First-principles data

According to r2SCAN, Cs₂IrAgH₆ [P-3m1] has an electron effective mass of 0.99 electron masses.